Computed values

- CoO<sub>3</sub>P [P4mm], at 5 GPa: PBE atomic volume 10.1 A^3/atom
- AgCoNaO<sub>2</sub> [C2/m]: PBE+U atomic volume 14.2 A^3/atom